DFT results

When the point defect Sb_B in zinc-blende BP [F-43m, cubic] (charge state q = 0) is calculated with PBEsol (partly with r2SCAN force constants) + T-matrix (remark: not checked against measurements; rough, as its electronic state depends on the k-points), the phonon frequency at the scattering resonance is 2.2 THz.